Calculated properties

Compound; Case; Functional; Remark; Result
amorphous In-Ga-Zn oxide (In:Ga:Zn = 3:1:2); "O atom (bonded to 1 In, 1 Ga and 2 Zn; 3.50 Å from the defect) at interstitial H (charge -1; as a hydroxyl; nearest metals Zn at 2.5 Å, Ga at 2.6 Å, Zn at 2.6 Å, Zn at 2.6 Å and In at 2.7 Å)"; LAK on r²SCAN geometries; "such values missed their lab check; a learned potential made the glass; it may ionize in a larger cell; metals trap two of the electrons, and in HSE06 such forms are almost never as stable as charge +1; includes a lasting rearrangement of the glass"; ¹⁷O quadrupolar coupling constant C_Q -3.26 MHz
fragmentation of a C6 chain adsorbed on Ir(111) into surface-bound CCCC and C2; chain-C6: a chain of bare carbon atoms; RPBE//rev-vdW-DF2; not checked against measurements; energy of reaction with all species adsorbed separately 0.94 eV
amorphous InGaZnO_x (In/Ga/Zn molar ratio 2/1/3); "O atom (bonded to 1 In, 1 Ga and 2 Zn; 2.72 Å from the defect) at interstitial H (charge -1; as a hydroxyl; nearest metals Zn at 2.4 Å, Zn at 2.5 Å, In at 2.6 Å, In at 2.6 Å and In at 2.7 Å)"; r²SCAN; "such values missed their lab check; a learned potential made the glass; metals trap two of the electrons, and in HSE06 such forms are almost never as stable as charge +1; includes a lasting rearrangement of the glass"; "¹⁷O quadrupolar coupling constant C_Q 3.66 MHz; electric field gradient asymmetry parameter 0.81"
gas-phase oxidative addition Ru(chd)(CO)2 + SiH2Cl2 → RuH(SiHCl2)(chd)(CO)2; chd: 1,3-cyclohexadiene; ωB97X-D3(BJ); "a species has a lower, rearranged form; the bond is only partly broken in the product"; Hirshfeld charge at the Ru center of the product 0.25 e
Ge(100)-(2×1), with one H on each dimer atom; reaction Ge-H* + Ge2H6 → Ge-GeH3* + GeH4, 1.28 nm² cell; ωB97M-V//r²SCAN+rVV10; "r2SCAN+rVV10 missed its lab check on barriers; a lower path may exist"; "activation barrier relative to the adsorbed state 2.78 eV; ETS relative to the separated reactants 2.27 eV"
gas-phase reaction W(C2H4)(CO)5 → W(C2H4)(CO)4 + CO; -; ωB97M(2)//PBE0-D3(BJ); this method missed its lab check; BDE_298 164.2 kJ/mol
amorphous InGaZnO_x (In/Ga/Zn molar ratio 4/2/3); metal atom (of those within 4 Å) whose 1s level changes most at interstitial H (charge +1); r²SCAN ΔSCF; "not checked against measurements; a learned potential made the glass; some sites aren't minima in HSE06; some sites include a lasting rearrangement of the glass"; In 3d ΔBE spread (1σ over the 9 selected sites that are In) 0.31 eV
nitrogen substituting for oxygen in amorphous InGaZnO₄; where the host O had bonds of 1.84 Å to Ga, 1.96 Å to Zn and 2.19 Å to In; DD-PBE0; "a learned potential made the glass; not checked against measurements, and a related check on crystals missed; one site in one model; includes a lasting rearrangement of the glass"; "(+1/−1) CTL below the CBM 1.24 eV; (+1/−1) CTL above the VBM 2.29 eV"